Computed values

Formula & System & Method & Remark & O 1s core-electron binding energy shift (ΔCEBE) relative to the pristine lattice [eV] \\
\hline
α-quartz silica & germanium incorporated on the silicon sublattice next to carbon incorporated on the silicon sublattice (Ge_Si–C_Si), charge 0, atom: O with 1 C at 1.41 Å and 1 Ge at 1.77 Å, 1.4 Å from the defect & HSE06 ΔSCF on r²SCAN geometries & such values missed their lab check & 0.28 \\